Simulation summary

According to MACE-MPA-0 (machine-learned potential), monoclinic Pb2MgMoO6 (C2/m, No. 12) has a Debye temperature (elastic) of 367.6 K.

At the PET-OMAD-S (machine-learned potential) level, orthorhombic ordered Sn0.1Si0.4Ge0.5 (Imm2, No. 44) shows a Debye temperature (elastic) of 346.1 K.

According to DFT (PBE), trigonal Cd3Zn3TeS2Se3 (P31m, No. 157) has a Debye temperature (elastic) of 220.0 K.

At the DFT (PBEsol) level, MnFe2Al (I4/mmm) shows a Debye temperature (elastic) of 668.5 K.

According to DFT (PBE), hexagonal Ag3In (P-6m2, No. 187) has a Debye temperature (elastic) of 180.5 K.

At the DFT (r2SCAN) level, monoclinic Ge6SSe3Te2 (Cm, No. 8) shows a Debye temperature (elastic) of 223.0 K.

According to DFT (r2SCAN), GaBP2 (P3m1) has a Debye temperature (elastic) of 623.2 K.

According to DFT (r2SCAN), HgZnSSe (Pmm2) has a Debye temperature (elastic) of 207.9 K.